| compound | space group | case | theory | remark | energy per atom referenced to the Cmm2-ordered phase with 60% unlike pairs [meV per atom] |
|---|---|---|---|---|---|
| ordered Ge<sub>0.5</sub>Si<sub>0.5</sub>ZrO<sub>4</sub> | Cmmm, orthorhombic | Cmm2 atomic arrangement with 80% mixed pairs | LDA | doubtful: it includes the strain energy of another functional's geometry | 6.452 |